DFT results

LDA on r2SCAN+rVV10 geometries run on a free-standing (010) film of 6 cation layers cut from polar orthorhombic (Pca21) HfO2, polar axis c, with 1 H2O taken up on each face per 26 Å² cell (remark: not checked against measurements; sensitive to the arrangement of H) finished: vacuum-level difference ΔE_vac between the two sides (absolute value) = 0.01 eV
LDA on r2SCAN+rVV10 geometries run on slab model of the tetragonal ZrO2 (110) surface (P42/nmc, free-standing, 8 cation layers), indexed on a 3.6 × 3.6 × 5.2 Å cell, with 2 H2O taken up on each face per 26 Å² cell (remark: not checked against measurements; sensitive to the arrangement of H) finished: vacuum-level difference ΔE_vac between the two sides (absolute value) = 0.00 eV
r2SCAN+rVV10 run on a free-standing (-111) film of 5 cation layers cut from monoclinic (P21/c) Hf0.5Zr0.5O2, Hf and Zr in alternate planes, with 3 HCl taken up on each face per 44 Å² cell (remark: not checked against measurements; sensitive to the arrangement of H) finished: vacuum-level difference ΔE_vac between the two sides (absolute value) = 0.00 eV, ionization energy shift with respect to the bare film (referenced to the bulk band edge, average of both faces) = 1.53 eV